SiI2N(C(CH3)(NCH(CH3)2))(CH(CH3)2)* → iPr-amd* + SiI2* on the Ni-terminated δ-Ni2Si(100) surface (axes b < a < c), iPr-amd: N,N'-diisopropylacetamidinate | harmonic transition-state theory on r2SCAN+rVV10//rev-vdW-DF2 (remark: the same calculation in rev-vdW-DF2 missed its lab check on barriers) | log10 k_fwd (s⁻¹) at 200 °C: 8.4 | log10 k_fwd (s⁻¹) at 300 °C: 9.1 | log10 k_fwd (s⁻¹) at 400 °C: 9.6